Computed values

r2SCAN+rVV10 predicts that polar orthorhombic (Pca21) ZrO2 with Sr on 3.12% of the cation sites and compensating vacancies on 1.56% of the O sites ((001) film at 0% biaxial strain, one quasi-random Zr31SrO63 cell) has a mean Bader charge on Sr atoms of 1.59 e, a mean Bader charge on Zr atoms of 2.69 e and a mean Bader charge on O atoms of -1.35 e.